DFT results

Cr3MgCaNa3Si8O24 (P2, #3) by r2SCAN+U -> nearest neighbours (Si–O) 1.58 Å, nearest neighbours (Cr–O) 1.93 Å, nearest neighbours (Mg–O) 2.04 Å, nearest neighbours (Ca–O) 2.34 Å, nearest neighbours (Na–O) 2.34 Å
ZnCuAg2F6 (P21/c, #14) by r2SCAN -> nearest neighbours (Cu–F) 1.92 Å, nearest neighbours (Zn–F) 1.97 Å, nearest neighbours (Ag–F) 2.41 Å
NpB12 (Fm-3m) by r2SCAN -> nearest neighbours (B–B) 1.71 Å, nearest neighbours (Np–B) 2.78 Å
CdSbS2Cl (Pnma, #62) by r2SCAN -> nearest neighbours (Sb–S) 2.47 Å, nearest neighbours (Cd–Cl) 2.60 Å, nearest neighbours (Cd–S) 2.63 Å
PdNi6Co (P4/mmm, #123) by r2SCAN -> nearest neighbours (Co–Ni) 2.44 Å, nearest neighbours (Ni–Ni) 2.44 Å, nearest neighbours (Ni–Pd) 2.53 Å
MoSc6As2 (P-62m, #189) by r2SCAN -> nearest neighbours (Sc–Mo) 2.70 Å, nearest neighbours (Sc–As) 2.81 Å
Mg3Au2In3 (P-62m) by r2SCAN -> nearest neighbours (Mg–Au) 2.83 Å, nearest neighbours (Au–In) 2.96 Å
Zn5Pd4La2 (Fmmm, #69) by r2SCAN -> nearest neighbours (Pd–Zn) 2.57 Å, nearest neighbours (La–Pd) 3.07 Å
GaV2Ti (Ama2, #40) by r2SCAN -> nearest neighbours (Ti–V) 2.44 Å, nearest neighbours (V–V) 2.44 Å, nearest neighbours (V–Ga) 2.72 Å
Ni6Y12Sb (Im-3, #204) by r2SCAN -> nearest neighbours (Ni–Ni) 2.37 Å, nearest neighbours (Y–Ni) 2.64 Å, nearest neighbours (Y–Sb) 3.51 Å
Cu(NO3)2·6H2O (P-1) by r2SCAN+rVV10 -> nearest neighbours (H–O) 0.97 Å, nearest neighbours (N–O) 1.24 Å, nearest neighbours (Cu–O) 1.95 Å
V6MgO5F19 (P1, #1) by r2SCAN+U+rVV10 -> nearest neighbours (V–O) 1.60 Å, nearest neighbours (V–F) 1.70 Å, nearest neighbours (Mg–F) 1.86 Å
InLaBa2Te4 (P2/m, #10) by r2SCAN+rVV10 -> nearest neighbours (La–Te) 3.22 Å, nearest neighbours (In–Te) 3.35 Å, nearest neighbours (Ba–Te) 3.43 Å
NaPr4N2I7 (Pna21) by r2SCAN+rVV10 -> nearest neighbours (Pr–N) 2.32 Å, nearest neighbours (Na–I) 3.02 Å, nearest neighbours (Pr–I) 3.13 Å
In2MnI4 (P21/m, #11) by r2SCAN+U+rVV10 -> nearest neighbours (Mn–I) 2.69 Å, nearest neighbours (In–I) 3.39 Å
Au5Mg3 (P4/mmm, #123) by r2SCAN -> nearest neighbours (Mg–Au) 2.77 Å
Ga2Ca2Ba (I4/mmm, #139) by r2SCAN -> nearest neighbours (Ga–Ga) 2.46 Å, nearest neighbours (Ca–Ga) 3.18 Å, nearest neighbours (Ba–Ga) 3.82 Å
Pt2Ni (Pm, #6) by r2SCAN -> nearest neighbours (Ni–Pt) 2.56 Å, nearest neighbours (Pt–Pt) 2.61 Å, nearest neighbours (Ni–Ni) 2.63 Å
Pt4Pd5Nb2Hf (I4/mmm, #139) by r2SCAN -> nearest neighbours (Nb–Pt) 2.76 Å, nearest neighbours (Pd–Pd) 2.78 Å, nearest neighbours (Hf–Pd) 2.79 Å
K3RbS2 (P-4m2, #115) by r2SCAN+rVV10 -> nearest neighbours (K–S) 3.20 Å, nearest neighbours (Rb–S) 3.26 Å
Th2RhB10 (Pbam) by r2SCAN -> nearest neighbours (B–B) 1.66 Å, nearest neighbours (Rh–B) 2.22 Å, nearest neighbours (Th–B) 2.91 Å
GaCoY2C (P4/mmm, #123) by r2SCAN -> nearest neighbours (Co–C) 1.83 Å, nearest neighbours (Y–C) 2.51 Å, nearest neighbours (Y–Ga) 3.10 Å
Zr6GaTe2 (P-62m) by r2SCAN -> nearest neighbours (Zr–Ga) 2.71 Å, nearest neighbours (Zr–Te) 2.93 Å
C15H18ClF2NO (C2) by r2SCAN+rVV10 -> nearest neighbours (H–N) 1.07 Å, nearest neighbours (C–H) 1.08 Å, nearest neighbours (C–F) 1.34 Å, nearest neighbours (C–C) 1.39 Å, nearest neighbours (C–O) 1.42 Å, nearest neighbours (C–N) 1.49 Å